Simulation summary

Ba$_2$C$_{12}$HF (P$\bar{6}$m2, No. 187) by phonons alone in r2SCAN, at 300 K -> electron mean free path λ at 300 K (r2SCAN, with any SOC correction) 19.2 nm, phonon-limited electrical resistivity at 300 K (r2SCAN, including any spin-orbit correction) 9.93 micro-ohm cm
calcite-type NaNO$_3$ by r2SCAN with the gap of HSE06, with independent particles -> imaginary refractive index k of the film at 193 nm 0.19, film n at 193 nm 2.21
Mg30ZnCrO32 (P4/mmm) by r2SCAN+U -> volumetric mass density 3.77 g/cm^3, energy above the convex hull of competing phases 27 meV atom⁻¹
PdO$_2$ (Pnma, No. 62) by rev-vdW-DF2 -> magnetic moment 0.00 μB/atom
RuSb$_4$ (P2$_1$/c, No. 14) by r2SCAN+rVV10 -> calculated energy band gap 0.00 eV
Hf$_3$Al$_7$Si$_2$ (I$\bar{4}$m2, No. 119), spin-orbit: if heavy by Ziman's formula (on r2SCAN's electron-phonon coupling, with PBEsol's spin-orbit correction) -> (1/ρ)(dρ/dT) of the phonon-limited resistivity at 300 K in r2SCAN with any SOC correction 0.399 % per K
Cr$_5$C$_4$N (Amm2, No. 38) by r2SCAN -> shear elastic modulus 284 GPa, Young's modulus 677 GPa
Na3AgMgTeO6 (C2) by r2SCAN -> magnetic moment 0.00 μB/atom
BaCaLa$_2$O$_2$F$_6$ (R3m, No. 160) by r2SCAN, at 300 K with vibrations -> phonon-corrected volume V at 300 K from the r2SCAN meta-GGA 16.51 A^3/atom
Al$_5$Se$_8$ (F$\bar{4}$3m, No. 216) by r2SCAN+rVV10 -> volumetric mass density 4.53 g/cm^3, energy above the convex hull of competing phases 68 meV atom⁻¹, cohesive energy 3.99 eV atom⁻¹, Fermi-level density of states 0.59 per eV per atom
KAg$_3$Sn$_4$Ge$_3$Si$_3$As$_{12}$ (R3, No. 146) by HSE06 -> calculated E$_g$^dir 0.65 eV
Tl3FeS4 (C2), carriers: holes by HSE06 with spin-orbit coupling where it matters, averaged at 300 K, over all directions (remark: without spin-orbit coupling) -> direction-averaged hole mass from HSE06 0.99 m0
Cs2Te3 (Cmc21) by r2SCAN -> magnetic moment 0.00 μB/atom
Dy3Er3Pb2B2 (Amm2) by Meep, on r2SCAN -> extinction ratio of the wire grid at 365 nm 23.9 dB, pass-axis transmittance of the wire grid at 365 nm 65 %
Ra$_2$Ge (Pnma, No. 62) by r2SCAN -> B$_0$ 21 GPa
La$_3$Cu$_3$Bi$_4$ (I$\bar{4}$3d, No. 220), temperature: 300, bands: hse06, carriers: holes, doping: 19 by AMSET without the carriers' screening of phonons (r2SCAN's bands fitted to HSE06's, with spin-orbit coupling) -> AMSET thermopower at 300 K for 10¹⁹ cm⁻³ hole doping 327 uV/K, AMSET power factor S²σ at optimal hole doping at 300 K 68.7 μW/(cm K²), (S²σ)_max for hole doping along the highest-PF axis (AMSET, T = 300 K) 68.7 μW/(cm K²), best-to-worst-axis S²σ ratio at 300 K from AMSET, at the hole concentration that maximises the best-axis S²σ 1.0, peak p-type ZT at 300 K with an assumed lattice thermal conductivity 1.00
Cu$_6$AgAu$_6$(107) surface (I4/mmm, No. 139) by r2SCAN -> surface energy γ 1.23 J m⁻²
LiMo$_2$N$_3$ (P6$_3$/mmc, No. 194) by r2SCAN -> volumetric mass density 6.96 g/cm^3, energy above the convex hull of competing phases -101 meV atom⁻¹, cohesive energy 5.29 eV atom⁻¹, Fermi-level density of states 0.21 per eV per atom
Ca8MgNiPtCd (Imm2) by r2SCAN -> volumetric mass density 3.26 g/cm^3, energy above the convex hull of competing phases 27 meV atom⁻¹, cohesive energy 2.77 eV atom⁻¹, Fermi-level density of states 0.73 per eV per atom
InAlO$_3$ (P6$_3$/mmc, No. 194) by r2SCAN+rVV10 -> shear elastic modulus 99 GPa, Young's modulus 257 GPa
BaCr$_2$VO$_6$ (C2/m, No. 12) by r2SCAN+U -> shear elastic modulus 53 GPa, Young's modulus 137 GPa
HoNb3O6 (P6322) by HSE06 (remark: 4f levels left out) -> calculated E$_g$^dir 2.19 eV
Zr$_7$B$_{10}$S$_2$ (P$\bar{3}$m1, No. 164) by r2SCAN -> bulk resistivity at room temperature 10.3 micro-ohm cm
W$_3$N$_2$ (R$\bar{3}$m, No. 166), spin-orbit: if heavy by Eliashberg theory (on r2SCAN's linear response, with PBEsol's spin-orbit correction) -> clean-limit coherence length (r2SCAN, with any SOC correction) 49 nm, superconducting gap variation over the Fermi surface 54 %, electron–phonon coupling constant times mean square phonon energy (r2SCAN, including any spin–orbit correction) 875 meV²